Calculated properties

Q: What does HISS+SOC give for the KPdH(100) surface (space group Cmcm) (t_film = 13.6 Å)?
A: The conduction band minimum below the vacuum level is 2.38 eV.

Q: What does rev-vdW-DF2 give for a sheet of Sb3AsSe6 (space group P21/m) (1 layer)?
A: The conduction band minimum below the vacuum level is 4.43 eV.